First-principles data

| Formula | Space group | Method | Result |
|---|---|---|---|
| Cr3MnRh4 | I4/mmm, no. 139 | r²SCAN | Cr 3d projected DOS at the Fermi level (states/eV per Cr atom) 0.91; Mn 3d projected DOS at the Fermi level (states/eV per Mn atom) 0.50; Rh 4d projected DOS at the Fermi level (states/eV per Rh atom) 0.73 |
| Ba2EuReO6 | Fm-3m, no. 225 | r²SCAN | occupation n_5d per Re atom 4.1; centroid of the occupied Re 5d PDOS (EF = 0) -5.83 eV; occupation n_2p per O atom 5.0; centroid of the occupied O 2p PDOS (EF = 0) -4.60 eV |